| Formula | System | Method | Remark | Result |
|---|---|---|---|---|
| (0001)-oriented GaN with OH (θ = 0.75) and H₂O (θ = 0.25) preadsorbed on separate top Ga atoms, plus HF adsorbed at an areal density of 1.0 × 10¹⁴ cm⁻² | 1.05 nm² cell | r2SCAN+rVV10 | a rebuilt layer, which a real surface needn't reach; the polar slab has an unscreened field; the starting surface has a lower form | mean net atomic charge (Bader) of added H with 1 N neighbours 0.38 e; mean length of the H-N bonds formed by added H with N coordination number 1 1.021 Å |
| α-quartz SiO2(10-10) with 7.6 vicinal silanols per nm², after adsorbing 6.1 HF per nm² | 1.31 nm² cell | r2SCAN+rVV10 | - | mean net atomic charge (Bader) of added H with 1 O neighbours 0.64 e; mean length of the H-O bonds formed by added H with O coordination number 1 0.999 Å |
| initially bare rutile GeO2(110), after adsorbing 3.7 HBr per nm² | 1.07 nm² cell | r2SCAN+rVV10 | sensitive to the slab's thickness | mean net atomic charge (Bader) of added Br with 1 Ge neighbours -0.50 e; mean length of the Br-Ge bonds formed by added Br with Ge coordination number 1 2.435 Å |